First-principles data

formula & symmetry & method & E_f [eV atom⁻¹] \\
\hline
Na2Ag2Br3I & C2 & PET-OMat-S (machine-learned potential) & -1.00 \\
SrPd2Al3 & P6/mmm & SG4 & -0.66 \\